First-principles data

formula; system; theory; remark; surface stress component parallel to the 4.99 Å lattice vector (positive = tensile) [N/m]; surface stress in the in-plane direction orthogonal to the 4.99 Å edge of the surface cell (positive values tensile) [N/m]; abs. shear surface stress (along the 4.99 Å cell axis) [N/m]
isolated slab of 7 cation layers cleaved from bulk α-Ga2O3 (corundum, R-3c) along the (01-12) plane; indices in the a, b, c = 5.0, 5.0, 13.4 Å setting, adsorbate-free; r²SCAN+rVV10; not checked against measurements; -0.62; 0.69; 0.55